Q: What does r2SCAN, with faces that a learned potential relaxed and DFT didn't give for hexagonal OsZn2 [P63/mmc] (face: (0 0 1))?
A: The E_form of a 5 nm particle from MLFF-relaxed slabs not re-relaxed in DFT is 0.339 eV atom⁻¹.

Task: estimate the r2SCAN+rVV10, with faces that a learned potential relaxed and DFT didn't result for rhombohedral NaSiB3 [R-3m].
Answer: E_form of a 5 nm particle from MLFF-relaxed slabs not re-relaxed in DFT 0.010 eV atom⁻¹